Simulation summary

We ran SCAN on InAsS2 [P-6m2] and found that its theoretical band gap is 0.0 eV.

We ran SevenNet-0 (machine-learned potential) on Cd2STe [Cm] and found that its ΔEf is -0.5 eV/atom.

When cesium (Cs) [P63/mmc] is calculated with DFT-LDA (remark: doubtful: it includes the strain energy of another functional's geometry), the energy relative to bcc is 4.64 meV atom⁻¹.

We ran GGA-PBEsol on Cs2Ge2Pt [P-3m1] (remark: doubtful: the gap is so narrow that the bands may be inverted) and found that its average electron effective mass is 0.18 mₑ.

When O6ReW [P4/mmm] is calculated with RPBE, the D(E) averaged from about 0.2 eV below to about 0.2 eV above EF is 0.168 states/eV per atom.

We ran GGA-PBEsol on Y2Sc4InN7 [I4mm] and found that its single-crystal elastic constant C44 is 133.0 GPa, its ν (Hill average) is 0.220, its vL (polycrystal) is 8.059 km/s, its shear sound speed (polycrystalline) is 4.830 km/s and its Debye temperature ΘD from the average sound velocity is 687.9 K.

When Ge2IrNi3Si2 [Pm] (+3% (100) biaxial strain) is calculated with GGA-PBEsol, the first-shell Ge bond distance (max.) is 2.829 Å and the out-of-plane strain normal to (100) is -2.668 %.

When Mo4TaTiW2 [R-3m] (-1% (0001) biaxial strain) is calculated with SevenNet-0 (machine-learned potential), the mean atomic volume is 16 Å³/atom.

We ran GGA-PBEsol on a free-standing 2D crystal of MoS2Se2W (biaxially strained in plane by +0.75%) and found that its hole conductivity effective mass (directional harmonic mean) is 0.498 mₑ, its strain energy is 1.660 meV atom⁻¹ and its mean normal membrane stress (tension positive) is 1.180 N/m.

When HZO (HfZrO4) [P21/c] (applied [001]–[010] shear of +3.38%) is calculated with SevenNet-l3i5 (machine-learned potential), the strain energy is 7.483 meV atom⁻¹ and the τ_shear is 5.441 GPa.

When Al3As2Sb [P3m1] is calculated with GGA-PBEsol (remark: doubtful), the ε(0) is 12.

We ran LAK on PtSi2Ti [Pmn21] and found that its D(E) averaged from about 0.2 eV below to about 0.2 eV above EF is 0.312 states/eV per atom.

When Y3LuO6 [R3] is calculated with GGA-PBE, the ΔEf is -3.6 eV/atom.

We ran r2SCAN+D3(BJ) on CuO4Sn2Zn [P4mm] (at 2 GPa) and found that its D(E) averaged from about 0.2 eV below to about 0.2 eV above EF is 0.201 states/eV per atom.

When Ag2CuAl [Cm] (Cm order with 50% unlike pairs) is calculated with r²SCAN, the ΔEf is 0.0 eV/atom.

When Al3In2N3Sb2 [Cm] is calculated with GGA-PBE, the mean atomic volume is 19 Å³/atom.

When CHf3N3W [P4mm] is calculated with r²SCAN, the mean atomic volume is 11 Å³/atom.

When MnO2Zn [P3m1] (↑↓↑↓ spin stacking of (10-10) planes) is calculated with GGA-PBE, the magnetic moment is 0.0 μ_B/atom.

We ran PBEsol+D3 on RbPb2I5 [I4/mcm] (at 6 GPa) and found that its theoretical band gap is 1.5 eV.

When In4Al4P4Sb3As [R3m] (-0.5% biaxial strain in the (0001) plane) is calculated with HSE06@PBE, the theoretical direct gap Eg,dir is 0.813 eV.

When SeTeV [P-3m1] is calculated with optB88-vdW, the Fermi-level density of states is 0.189 states/eV per atom, the electron spin polarization in an energy window around EF is -61.86 % and the maximum local spin moment is 0.946 μB.

When GaIn2PSb2 [I-4m2] (uniaxial strain ∥ [001]: +2%, transverse dimensions constant) is calculated with GGA-PBEsol (remark: without LO-TO splitting), the highest Γ-point phonon frequency is 279 cm-1.

We ran GGA-PBEsol on C8Si7Sn [P3m1] (-3% [0001] uniaxial strain) and found that its strain energy is 15.98 meV atom⁻¹ and its σ (uniaxial, tension positive) is -15.63 GPa.

When Co8Mo3Ti [P-4m2] is calculated with SCAN, the magnetic moment is 1.0 μ_B/atom.